Simulation summary

| Formula | Space group | Theory | Remark | Mixing enthalpy with respect to Imm2 Ga5NP4 and Imm2 Al5NP4 [meV per atom] |
|---|---|---|---|---|
| Al4GaNP4 | Imm2 | SCAN | doubtful: it includes the strain energy of another functional's geometry | 19.54 |